Computed values

SevenNet-0 (machine-learned potential) run on monoclinic HgZn7SeTe7 [Pm, No. 6], iodine replacing tellurium (site 3 of 7), on 1 of 14 sublattice sites finished: energy of substitution = -0.21 eV
DFT-PBEsol run on Ag2Zn3Al2 [C2/m], Ga substituting for Al, 1 in 8 finished: energy of substitution = 0.04 eV
DFT-PBEsol run on WSTe, indium replacing tungsten (6-fold site) in a sheet, on 1 of 12 sublattice sites finished: energy of substitution = 3.42 eV
DFT-r2SCAN run on ilmenite-type LiNbO3 [R-3], Sn substituting for Li, 1 in 8 finished: energy of substitution = 4.61 eV
PET-OMat-S (machine-learned potential) run on Cu3Au-type TiPt3, zinc replacing titanium, on 1 of 8 sublattice sites finished: energy of substitution = 1.12 eV
optB88-vdW run on YCu4Al2 [I4/mmm], Au substituting for Cu, 1 in 16 (remark: doubtful: it includes the strain energy of another functional's geometry) finished: energy of substitution = -0.53 eV
DFT-r2SCAN run on tetragonal ZrPt6Sn [P4/mmm, No. 123], gallium replacing tin, on 1 of 4 sublattice sites finished: energy of substitution = -0.35 eV
r²SCAN+D3(BJ) run on orthorhombic Zr4PN2 [Cmcm, No. 63], oxygen replacing nitrogen, on 1 of 8 sublattice sites finished: energy of substitution = -1.40 eV
MS-B86bl run on B2 RuAl, rhenium replacing aluminum, on 1 of 16 sublattice sites (remark: doubtful: it includes the strain energy of another functional's geometry) finished: energy of substitution = 0.91 eV
DFT-r2SCAN run on tetragonal Sc2RuCo [P4/mmm, No. 123], nickel replacing cobalt, on 1 of 8 sublattice sites finished: energy of substitution = -0.63 eV
DFT-PBEsol run on tetragonal Hf2Nb2CN3 [P4/mmm, No. 123], molybdenum replacing hafnium (next to 6 N), on 1 of 8 sublattice sites (remark: doubtful) finished: energy of substitution = 2.98 eV
DFT-HSE06 run on orthorhombic Cu2GeSe3, phosphorus replacing selenium (next to 3 Cu and 1 Ge), on 1 of 15 sublattice sites finished: energy of substitution = 1.18 eV